Calculated properties

tetragonal Fe1 Ir2 Mg1 (space group P4/mmm, #123) was studied in MS-B86bl, where its density of states N(E) averaged over approximately EF ± 0.4 eV equals 0.765 states/eV per atom and its largest on-site spin moment equals 2.440 Bohr magnetons.